Computed values

Formula  Space group  Theory  Volume [Å³/atom]
Cs2NaPuBr6  Fm-3m, no. 225  r2SCAN+U  37.9